Relaxed structures from a DFT study of the gas-phase ligand exchange Cu(iPr-amd) + BCl3 → CuCl + BCl2N(C(CH3)(NCH(CH3)2))(CH(CH3)2); iPr-amd: N,N'-diisopropylacetamidinate

They can include metastable forms and fragments. Learned potentials proposed many of the starting structures.

A free molecule (1 B, 8 C, 2 Cl, 17 H and 2 N atoms, singlet), relaxed in ωB97X-D3(BJ):
30
pbc="F F F"
C 1.386 0.705 -1.605
H 1.818 -0.149 -2.147
H 0.807 1.304 -2.324
H 2.196 1.323 -1.197
C 0.483 0.223 -0.522
N 0.439 0.574 0.756
C 1.01 1.722 1.44
H 2.065 1.807 1.123
C 0.276 3.013 1.067
H 0.317 3.192 -0.02
H 0.733 3.878 1.573
H -0.781 2.947 1.362
C 0.974 1.454 2.943
H 1.516 0.529 3.189
H 1.429 2.292 3.492
H -0.067 1.338 3.282
N -0.503 -0.66 -0.598
B -0.777 -0.416 0.933
Cl -0.45 -1.855 2.005
Cl -2.366 0.404 1.302
C -0.806 -1.647 -1.62
H -0.644 -1.165 -2.601
C -2.278 -2.033 -1.5
H -2.925 -1.15 -1.599
H -2.471 -2.485 -0.514
H -2.548 -2.764 -2.276
C 0.117 -2.864 -1.509
H -0.1 -3.588 -2.311
H -0.024 -3.36 -0.537
H 1.176 -2.571 -1.588

The products' complex (1 B, 8 C, 3 Cl, 1 Cu, 17 H and 2 N atoms, singlet), relaxed in ωB97X-D3(BJ):
32
pbc="F F F"
Cu 1.156 1.923 1.259
C -0.34 -1.563 1.521
H 0.048 -1.028 2.407
H 0.23 -2.488 1.37
H -1.399 -1.799 1.694
C -0.192 -0.648 0.365
N -0.905 0.435 0.061
C -2.181 0.902 0.583
H -2.205 0.627 1.651
C -3.346 0.23 -0.146
H -3.33 0.491 -1.215
H -3.286 -0.866 -0.062
H -4.308 0.556 0.28
C -2.229 2.424 0.476
H -1.421 2.883 1.066
H -2.12 2.74 -0.573
H -3.19 2.802 0.853
N 0.721 -0.634 -0.603
C 1.979 -1.359 -0.717
H 1.777 -2.404 -0.425
C 2.422 -1.336 -2.177
H 1.653 -1.773 -2.831
H 3.357 -1.901 -2.3
H 2.601 -0.3 -2.507
C 3.041 -0.782 0.223
H 3.307 0.243 -0.078
H 3.955 -1.397 0.191
H 2.682 -0.747 1.263
Cl 1.018 1.304 3.278
B 0.039 0.653 -1.156
Cl -0.661 0.615 -2.813
Cl 1.126 2.198 -0.941

The reactants' complex (1 B, 8 C, 3 Cl, 1 Cu, 17 H and 2 N atoms, singlet), relaxed in ωB97X-D3(BJ):
32
pbc="F F F"
Cu 1.177 0.686 0.957
C -1.629 -0.666 -1.387
H -1.169 -1.32 -2.142
H -2.338 -1.275 -0.807
H -2.189 0.122 -1.904
C -0.575 -0.094 -0.471
N 0.255 -0.866 0.239
C 0.398 -2.298 0.037
H -0.572 -2.709 -0.295
C 1.443 -2.6 -1.044
H 1.168 -2.131 -2.002
H 1.549 -3.685 -1.208
H 2.422 -2.197 -0.741
C 0.753 -2.981 1.355
H 0.013 -2.736 2.132
H 0.785 -4.075 1.231
H 1.741 -2.652 1.71
N -0.363 1.193 -0.267
C -1.183 2.273 -0.782
H -1.489 2.059 -1.824
C -2.448 2.46 0.064
H -3.064 3.292 -0.313
H -2.171 2.676 1.108
H -3.064 1.547 0.062
C -0.339 3.546 -0.802
H -0.91 4.399 -1.201
H -0.013 3.797 0.221
H 0.56 3.405 -1.421
Cl 3.977 -0.752 1.462
B 2.676 0.122 2.26
Cl 2.634 1.944 2.023
Cl 1.966 -0.485 3.749
